Computed values

- Bi2Sn3Te6 [R-3m]: the RPA on parting layers (on PBEsol's orbitals, with r2SCAN+rVV10's spacing and relaxation) RPA exfoliation energy 18.4 meV/Å^2
- TaSn2 [Fddd]: PBEsol incompressibility 115 GPa
- La5SbTe4 [I4/mmm]: r2SCAN+rVV10 ΔEf -1.79 eV per atom
- (121) Na2HgSiTe4 surface [C2]: r2SCAN+rVV10 (remark: perhaps lowered by a distortion) surface energy 0.33 J/m²
- Ca3Ag5 [P-62m]: r2SCAN volume 23.9 Å3/atom
- BaCu2SnS4 [P3121]: derived from a search for surface states (r2SCAN+rVV10) (remark: may differ on a face or cut of like energy) bulk bandgap retention at the surface with a semilocal functional 99 %
- (11-1) Ca2CrNbO6 surface [P21/c]: r2SCAN surface energy 1.43 J/m²
- calcite-type LuBO3: r2SCAN+rVV10 ΔEf -3.37 eV per atom
- TaNb3C4 [Pm-3m]: r2SCAN+rVV10 volume 11.2 Å3/atom
- Sc2MgHf [Pmm2]: r2SCAN+rVV10 incompressibility 63 GPa
- GaTi15O32 [P-4m2]: r2SCANh ΔEf -3.22 eV per atom
- Mn4FeGa [C2/m]: r2SCAN incompressibility 99 GPa
- NaBiSe2 [R-3m]: r2SCAN volume 26.9 Å3/atom
- (001) Ti4O5 surface [I4/m]: r2SCAN work function φ 2.04 eV
- ScZr5N4 [C2/m], dilute Sb impurity: r2SCAN E_sol(Sb) 2.00 eV, heat of solution of antimony at its solubility limit 3.77 eV, misfit volume of Sb 3.9 Å^3
- PbMg8Hg3S12 [P1]: r2SCAN electronic part of the relative permittivity at the r²SCAN level 4.90
- HgWO4 [C2/c], neutral vacancy on the O sublattice: r2SCAN change in total supercell magnetisation on introducing a vacancy 0.00 Bohr magnetons
- C22F14 [C2/m]: r2SCAN+rVV10 density 2.07 g/cm³, ΔE vs. competing phases 410 meV/atom, cohesive energy Ec 5.64 eV per atom
- Zr9Mo4B [P63/mmc], (11-20) surface: r2SCAN surface energy 2.11 J/m²
- K2Ag2GeS4 [Fddd]: r2SCAN incompressibility 25 GPa
- Ga2GeI8 [C2/m], interstitial Ni: the study of a defect in DD-RSH-CAM (with r2SCAN+rVV10's lattice and size correction) DD-RSH-CAM energy separation between the deepest defect level and the nearer of the VBM and CBM 1.53 eV
- InGa3N4 [Cm], Co on Ga's site: r2SCAN, against HSE06's band edges position of the defect's donor level below E_CBM 1.58 eV, acceptor ionisation energy (EA − EV) 1.70 eV, distance of the deepest charge transition level from the closer band edge 0.60 eV
- Zr3Ru3Ge2B [P-62m]: r2SCAN ΔEf -0.83 eV per atom
- C2F4 [P21/c]: r2SCAN+rVV10 magnetic moment per atom 0.00 μB per atom
- AgCdVO4 [Pnma]: r2SCAN OH adsorption free energy 1.03 eV
- TiF3 [C2/c]: r2SCAN+U shear modulus μ 23 GPa, Young's modulus (Y) 48 GPa
- ScSbSe3 [R3m]: rev-vdW-DF2 ΔEf -0.98 eV per atom
- (0001) Er2GaAl3 surface [R-3m]: r2SCAN surface energy 1.37 J/m²
- VAgAl [P4/nmm]: r2SCAN magnetic moment per atom 0.00 μB per atom
- Ni7Pt3 [Pmm2], Ga at an interstitial site: r2SCAN (remark: with one Pt atom pushed out of its site) relaxation volume of one Ga interstitial 19.7 Å^3
- Rb24Pb7AsF48 [P1]: r2SCAN ΔEf -2.69 eV per atom
- 14H-SiC [P3m1]: DD-RSH-CAM calculated DD-RSH-CAM Eg(min. direct) − Eg(fundamental) 1.22 eV